DFT results

When antifluorite SnMg2 (applied [001]–[110] shear of +3%) is calculated with optB88-vdW (remark: doubtful: differences from other cells or methods may come from unequal k-meshes, smearings or other settings), the lowest ω_opt(Γ) (< 0 if imaginary) is 179.3 cm-1.
When indium yttrium aluminum nitride (InYAl2N4) in P-42m is calculated with PBE, the lowest ω_opt(Γ) (< 0 if imaginary) is 134.4 cm-1, the direction-averaged optical dielectric constant is 6.329 and the mean long-wavelength refractive index is 2.516.
When AlIn2GaAs2Bi2 in Pmm2 is calculated with LDA, the lowest ω_opt(Γ) (< 0 if imaginary) is 30.57 cm-1.
We ran optB88-vdW on ordered Zn0.5Hg0.5S in P3m1 (at the lattice parameters of CdHgS2) and found that its lowest ω_opt(Γ) (< 0 if imaginary) is 43.63 cm-1.
When Fe3CoPdAu in Amm2 is calculated with PET-OMat-S (machine-learned potential), the lowest ω_opt(Γ) (< 0 if imaginary) is 101.7 cm-1.
We ran PBEsol on zirconium nitride (Zr3N4) in I-43d and found that its lowest ω_opt(Γ) (< 0 if imaginary) is 59.60 cm-1, its direction-averaged optical dielectric constant is 7.373, its mean long-wavelength refractive index is 2.715 and its double refraction (ne − no) is 0.000. Experimentally, Zr3N4 (phase not stated) has a refractive index of 3.2.
We ran r²SCAN on zinc indium aluminum oxide (ZnInAlO4) in R3m and found that its lowest ω_opt(Γ) (< 0 if imaginary) is 96.42 cm-1.
We ran Tersoff (force field) on ordered Ge0.75Si0.25 in P-6m2 (+3% [0001] uniaxial strain) and found that its lowest ω_opt(Γ) (< 0 if imaginary) is 79.99 cm-1.